| compound | symmetry | functional | remark | result |
|---|---|---|---|---|
| TiVGeC | P63mc | r2SCAN | - | site moments (V) 0.39 μB; site moments (C) -0.03 μB |
| titanium gallium carbide Ti2GaC | R-3m | r2SCAN | metallic, and in good metals electrons carry most of the heat | electronic thermal conductivity by Wiedemann Franz at 300 K 47 W/(m K); bulk over shear modulus 1.40; longitudinal sound speed 7.29 km/s; transverse sound speed 4.40 km/s; mean sound speed 4.87 km/s; Debye temperature 607 K; minimum lattice thermal conductivity 1.6 W/(m K) |
| La-Rh-Cu compound La8RhCu2 | C2/m | r2SCAN | - | electrons per atom (filled shells, La 5d) 2.3; band centre from the Fermi level (filled shells, La 5d) -1.32 eV; electrons per atom (filled shells, La 4f) 0.1; band centre from the Fermi level (filled shells, La 4f) -1.18 eV; electrons per atom (filled shells, Rh 4d) 8.3; band centre from the Fermi level (filled shells, Rh 4d) -2.47 eV |
| Hf-Bi compound HfBi4 | P4/mcc | r2SCAN+rVV10 | - | formation energy -0.01 eV/atom |